Simulation summary

1. Al2 Bi2 Ca1 Mn4 O16 Pb1 [Pm, #6]: r2SCAN+U+rVV10 frequency shift per unit pressure of the highest Gamma-point phonon 2.94 cm⁻¹ per GPa, mode Grüneisen parameter of the highest-frequency zone-center phonon 0.41, dω/dP of the highest Raman-active mode 2.94 cm⁻¹ per GPa, smallest zone-centre mode Grüneisen parameter γ_i (ω > 50 cm⁻¹) -0.14, bulk modulus under hydrostatic pressure 101 GPa, maximum phonon frequency ω_max at the Gamma point (no NAC) 724 cm^-1
2. Ni6 Si2 Zr3 [Im3̄m, #229]: DFT-r2SCAN (remark: the magnetic order is undecided) magnetic moment per atom 0.08 μ_B/atom